Simulation summary

[r2SCAN] interstitial H in amorphous InGaZnO4, 168-atom sample no. 2, Fermi level at the conduction band minimum, against ½H2 (remark: a learned potential made the glass; the activation energy is too high, to judge by measurements): E_f + E_m (lowest formation energy, long-range migration barrier), q = +1 = 0.01 eV
[HISS] H at an interstitial site in amorphous In-Ga-Zn oxide (In:Ga:Zn = 10:1:1 at. ratio), mean over samples, E_F = E_c, versus ½H2 (remark: a learned potential made the glass; the activation energy is too high, to judge by measurements): E_f + E_m (lowest formation energy, long-range migration barrier), q = +1 = 0.22 eV
[HSE06] H at an interstitial site in amorphous In-Ga-Zn oxide (In:Ga:Zn = 1:3:6 at. ratio), N = 154 atoms, sample 3, E_F − E_CBM = 0, with respect to ½H2 (remark: a learned potential made the glass; the activation energy is too high, to judge by measurements): E_f + E_m (lowest formation energy, long-range migration barrier), q = +1 = 0.57 eV
[HISS] H at an interstitial site in amorphous In-Ga-Zn oxide (In:Ga:Zn = 1:1:2 at. ratio), mean over samples, E_F = E_c, versus ½H2 (remark: a learned potential made the glass; the activation energy is too high, to judge by measurements): E_f + E_m (lowest formation energy, long-range migration barrier), q = +1 = 0.66 eV
[HSE06 (relaxed in HSE06)] oxygen vacancy in amorphous mixed Ga–Zn oxide, metal ratio Ga:Zn = 1:1, N = 162 atoms, sample 8, E_F − E_CBM = 0, with respect to ½O2 (remark: a learned potential made the glass; not checked against measurements): E_f + E_m (lowest formation energy, long-range migration barrier), q = +2 = 5.02 eV
[HSE06 (relaxed in HSE06)] oxygen vacancy in amorphous mixed In–Ga oxide, metal ratio In:Ga = 1:1, N = 180 atoms, sample 6, E_F − E_CBM = 0, with respect to ½O2 (remark: a learned potential made the glass; not checked against measurements): E_f + E_m (lowest formation energy, long-range migration barrier), q = +2 = 3.50 eV
[r2SCAN] H interstitial in amorphous Ga2O3, mean over samples, E_F = E_c, versus ½H2 (remark: a learned potential made the glass; the activation energy is too high, to judge by measurements): E_f + E_m (lowest formation energy, long-range migration barrier), q = +1 = 0.94 eV
[HSE06 (relaxed in HSE06)] V_O in amorphous In-Ga-Zn-O (In:Ga:Zn = 4:1:1 at. ratio), N = 174 atoms, sample 3, E_F − E_CBM = 0, with respect to ½O2 (remark: a learned potential made the glass; not checked against measurements): E_f + E_m (lowest formation energy, long-range migration barrier), q = +2 = 3.05 eV